Computed values

According to PET-OMat-S (machine-learned potential), the thorium arsenide Th3As4 (R-3m) has a formation energy per atom of -1.04 eV/atom. At the HSE06 hybrid DFT level, the Pd-Al-In compound Pd9AlIn2 (Immm) shows a formation energy per atom of -0.69 eV/atom.